compound & space group & system & functional & remark & surface energy [J m⁻²] \\
\hline
Hf$_2$ZnIn & P4/mmm & (110) surface, 10.7 Å thick film & LDA & - & 1.75 \\
Y$_3$ScC$_2$Se$_2$ & P3m1 & (11$\bar{2}$0) surface, 9.1 Å thick film & HISS & doubtful: it includes the strain energy of another functional's geometry & 1.45 \\